Calculated properties

| Formula | Case | Theory | Remark | Result |
|---|---|---|---|---|
| Mo(110)-(2×1)-O, 0.5 ML O in threefold hollow sites | one impact of a neutral 35 eV Ar atom, incident along the normal, on a line that passes 0.97 Å from Mo 0.1 Å below the top and 1.70 Å from Mo at the top, slab at 0 K | r2SCAN molecular dynamics | not checked against measurements; one trajectory, not a mean | final translational energy E_f of scattered Ar 8.26 eV; Ar energy retention on reflection 23.6 %; outgoing angle of the reflected argon atom with respect to the surface normal 17 deg; angle between the incoming and outgoing velocity vectors of the reflected argon 163 deg |
| F/SiO₂(101) (α-cristobalite, F coverage 4.9 nm⁻²) | one impact of a neutral 25 eV Ar atom, straight down the normal, aimed 0.67 Å off the F atom sitting 0.9 Å above the top and 1.21 Å off the Si atom sitting 0.6 Å below the top, slab at 0 K | r2SCAN molecular dynamics | not checked against measurements; one trajectory, not a mean | final translational energy E_f of scattered Ar 2.76 eV; Ar energy retention on reflection 11.0 %; outgoing angle of the reflected argon atom with respect to the surface normal 33 deg; angle between the incoming and outgoing velocity vectors of the reflected argon 147 deg |
| single free-standing layer of hexagonal BN | one impact of a neutral 15 eV Ar atom, incident along the normal, aimed at a point 0.1 Å from the highest B atom, on a line that passes 0.10 Å from B at the top and 1.38 Å from N at the top, slab at 0 K | PBEsol molecular dynamics | not checked against measurements; one trajectory, not a mean | final translational energy E_f of scattered Ar 0.80 eV; Ar energy retention on reflection 5.4 % |